DFT results

* PbSnI$_{2}$Br$_{2}$, atomically thin sheet: GGA-PBE mixing enthalpy ΔH$_{mix}$ with respect to PbSnBr$_{4}$ and PbSnI$_{4}$ in the same 2D structure 4.943 meV/atom